Simulation summary

With r2SCAN+rVV10 with HSE06 band edges, we obtain for Pbcn BiVO4(010) on Pbca HfO2(010) a valence band step from the substrate to the film of 0.393 eV and a conduction band step from the substrate to the film of -2.07 eV.